Calculated properties

Q: What does PET-MAD-S 1.6 (machine-learned potential) give for MgTi2CuZn2CdSi2 (Amm2)?
A: The transverse speed of sound in a polycrystal is 2.908 km/s and the elastic Debye temperature is 386.3 K.

Q: What does DFT-PBEsol give for Na2LiNb3Rh3In3 (Imm2)?
A: The transverse speed of sound in a polycrystal is 2.701 km/s and the elastic Debye temperature is 354.6 K.

Q: What does PET-OMAD-S (machine-learned potential) give for ordered MgSn0.5Ge0.5N2 (Pc)?
A: The transverse speed of sound in a polycrystal is 3.840 km/s and the elastic Debye temperature is 543.9 K.

Task: estimate the PET-MAD-S 1.6 (machine-learned potential) result for PbGeSi7C (Pm).
Answer: transverse speed of sound in a polycrystal 3.526 km/s and elastic Debye temperature 428.7 K

Q: What does PET-MAD-S 1.6+D3(BJ) (machine-learned potential) give for ordered Hg0.8Mg0.1Cd0.1Se0.8Te0.2 (C2)?
A: The transverse speed of sound in a polycrystal is 1.299 km/s and the elastic Debye temperature is 140.5 K.

Q: What does SevenNet-0 (machine-learned potential) give for ordered Mg0.5Zn0.5Te0.125S0.125Se0.75 (Cm)?
A: The transverse speed of sound in a polycrystal is 2.137 km/s and the elastic Debye temperature is 242.4 K.

Task: estimate the DFT-r2SCAN result for SrAu2SnSe4 (I222).
Answer: transverse speed of sound in a polycrystal 1.030 km/s and elastic Debye temperature 112.9 K

Q: What does PET-MAD-S 1.6 (machine-learned potential) give for Cd2SnPbAs2Sb2 (C2)?
A: The transverse speed of sound in a polycrystal is 1.709 km/s and the elastic Debye temperature is 179.2 K.

Q: What does SevenNet-l3i5+D3(BJ) (machine-learned potential) give for lithium copper silver oxide (Li10CuAgO8) (C2/m)?
A: The transverse speed of sound in a polycrystal is 3.503 km/s and the elastic Debye temperature is 544.7 K.

Task: estimate the DFT-PBEsol result for ordered Al0.5In0.25Ga0.25Te0.25Se0.25S0.5 (Pm).
Answer: transverse speed of sound in a polycrystal 1.607 km/s and elastic Debye temperature 179.2 K

Task: estimate the MACE-MPA-0 (machine-learned potential) result for intermetallic Ta2Ti3Pt3 (Cmmm).
Answer: transverse speed of sound in a polycrystal 1.596 km/s and elastic Debye temperature 212.9 K

Task: estimate the PET-OMat-S (machine-learned potential) result for MgZrSc5Sn (Amm2).
Answer: transverse speed of sound in a polycrystal 2.961 km/s and elastic Debye temperature 343.4 K

Task: estimate the EAM (force field) result for intermetallic TaTi3Co12 (Immm).
Answer: transverse speed of sound in a polycrystal 2.567 km/s and elastic Debye temperature 369.4 K

Q: What does PET-MAD-S 1.6 (machine-learned potential) give for ordered In0.5Al0.25Ga0.25Ag3 (I4/mmm)?
A: The transverse speed of sound in a polycrystal is 1.372 km/s and the elastic Debye temperature is 177.3 K.

Task: estimate the SevenNet-0 (machine-learned potential) result for Ca2Y4AlGaO2 (I4/mmm).
Answer: transverse speed of sound in a polycrystal 2.925 km/s and elastic Debye temperature 351.7 K

Task: estimate the MACE-MPA-0 (machine-learned potential) result for intermetallic RhNiPt3 (Cm).
Answer: transverse speed of sound in a polycrystal 2.174 km/s and elastic Debye temperature 298.0 K